DFT results

monoclinic hafnium oxide, In_Hf-N_O, energetically preferred configuration in each charge state / DFT-HSE06 (remark: the supercell may bias an open shell's anisotropy; not checked against measurements) / slope of the formation energy with tensile biaxial strain in the (001) plane (charge +1, Fermi level at the valence band top) -87 meV/% / slope of the formation energy with tensile strain under uniaxial stress along [100] (charge +1, Fermi level at the valence band top) -34 meV/%